First-principles data

crystal	symmetry	functional	remark	enthalpy of formation [eV per atom]
CaAl₂Se₄	#97	AM05	doubtful: it includes the strain energy of another functional's geometry	-1.18
InGaSSe	#160	rev-vdW-DF2	-	-0.55
Ba₃SrN₄Cl₂	#1	DFT-r2SCAN	-	-1.42
Cd₄In₆O₁₂Te	#217	DFT-PBEsol	-	-1.20